Calculated properties

Fm-3m Xe(111) on Fm-3m Na2Se(111); r²SCAN+rVV10; work of separation: 0.133 J/m²; shortest distance across: 3.34 Å; interface dipole: -0.178 eV
Im-3m Ta(110) on an I-4 ZnAl2Se4(100) substrate; r²SCAN+rVV10; shortest distance across: 2.53 Å; interface dipole: -0.824 eV
Fd-3m LaMg2(110) on a P4mm PbTiO3(210) substrate; r²SCAN+rVV10 (remark: this method failed a lab check: work of separation); work of separation: 2.80 J/m²
R3m ZrCl2(0001)/P63mc ZnO(0001)A interface; r²SCAN+rVV10 with HSE06 band edges; valence offset (film less substrate): 1.46 eV; conduction offset (film less substrate): 0.309 eV